Formula & Symmetry & Case & Functional & Remark & Result \\
\hline
baddeleyite (zirconium oxide) & - & Hᵢ–Ta_Zr pair, global-minimum configuration found for each charge state & r²SCAN & the pair may not be bound; not checked against measurements & minimum principal component of the elastic dipole tensor, charge state +2, Fermi level at the valence band maximum (positive for expansion) -10.2 eV; P2 (principal elastic dipole components ordered P1 ≤ P2 ≤ P3, positive = expansive), q = +2, EF = E_VBM -2.9 eV; highest elastic dipole principal value for the defect with charge +2, Fermi level at the top of the valence band (expansion positive) 0.9 eV \\
corundum (aluminium oxide) & - & Mg_Al–Hf_Al pair, global-minimum configuration found for each charge state & DD-r2SCAN & not checked against measurements & lowest eigenvalue of the elastic dipole tensor in charge state 0 (positive for lattice expansion) 21.6 eV; median of the three elastic dipole tensor eigenvalues for the defect with charge 0 (positive when the crystal tends to expand) 24.6 eV; largest principal value of the elastic dipole tensor in charge state 0 (positive for lattice expansion) 26.6 eV \\
HfZrO4 & Pc & La on Zr's site next to N on O's site, an ordered alloy, in its lowest form at each charge & r²SCAN & the supercell may bias an open shell's anisotropy; not checked against measurements & minimum principal component of the elastic dipole tensor, charge state +1, Fermi level at the valence band maximum (positive for expansion) 17.3 eV; P2 (principal elastic dipole components ordered P1 ≤ P2 ≤ P3, positive = expansive), q = +1, EF = E_VBM 21.6 eV; highest elastic dipole principal value for the defect with charge +1, Fermi level at the top of the valence band (expansion positive) 29.7 eV \\
HfO2 & Pca21 & C on O's site next to Ta on Hf's site, in its lowest form at each charge & HSE06 & not checked against measurements & minimum principal component of the elastic dipole tensor, charge state -1, Fermi level at the valence band maximum (positive for expansion) 1.1 eV; P2 (principal elastic dipole components ordered P1 ≤ P2 ≤ P3, positive = expansive), q = -1, EF = E_VBM 4.8 eV; highest elastic dipole principal value for the defect with charge -1, Fermi level at the top of the valence band (expansion positive) 6.9 eV \\
aluminium nitride & - & Zr_Al–Si_Al pair, global-minimum configuration found for each charge state & HSE06 & the pair may not be bound; not checked against measurements & minimum principal component of the elastic dipole tensor, charge state +2, Fermi level at the valence band maximum (positive for expansion) 1.4 eV; P2 (principal elastic dipole components ordered P1 ≤ P2 ≤ P3, positive = expansive), q = +2, EF = E_VBM 4.0 eV; highest elastic dipole principal value for the defect with charge +2, Fermi level at the top of the valence band (expansion positive) 14.3 eV \\
4H-SiC & P63mc & O on C's site next to S on C's site, in its lowest form at each charge & DD-r2SCAN & not checked against measurements & minimum principal component of the elastic dipole tensor, charge state +2, Fermi level at the valence band maximum (positive for expansion) 2.3 eV; P2 (principal elastic dipole components ordered P1 ≤ P2 ≤ P3, positive = expansive), q = +2, EF = E_VBM 11.6 eV; highest elastic dipole principal value for the defect with charge +2, Fermi level at the top of the valence band (expansion positive) 32.2 eV \\
alpha-quartz silicon(IV) oxide & - & N_O–B_Si pair, global-minimum configuration found for each charge state & DD-r2SCAN & the supercell may bias an open shell's anisotropy; not checked against measurements & minimum principal component of the elastic dipole tensor, charge state -1, Fermi level at the valence band maximum (positive for expansion) -4.6 eV; P2 (principal elastic dipole components ordered P1 ≤ P2 ≤ P3, positive = expansive), q = -1, EF = E_VBM -3.0 eV; highest elastic dipole principal value for the defect with charge -1, Fermi level at the top of the valence band (expansion positive) -0.2 eV \\
zinc-blende GaAs & F-43m & Mg on Ga's site next to N on As's site, in its lowest form at each charge & HSE06 & - & minimum principal component of the elastic dipole tensor, charge state -1, Fermi level at the valence band maximum (positive for expansion) -12.0 eV; P2 (principal elastic dipole components ordered P1 ≤ P2 ≤ P3, positive = expansive), q = -1, EF = E_VBM -12.0 eV; highest elastic dipole principal value for the defect with charge -1, Fermi level at the top of the valence band (expansion positive) -9.0 eV \\
rhombohedral perovskite lanthanum aluminum oxide & - & Sr_La, global-minimum configuration found for each charge state & DD-r2SCAN & rough, as the host's stress is far from linear; not checked against measurements & minimum principal component of the elastic dipole tensor, charge state -1, Fermi level at the valence band maximum (positive for expansion) -0.4 eV; P2 (principal elastic dipole components ordered P1 ≤ P2 ≤ P3, positive = expansive), q = -1, EF = E_VBM -0.4 eV; highest elastic dipole principal value for the defect with charge -1, Fermi level at the top of the valence band (expansion positive) 1.2 eV \\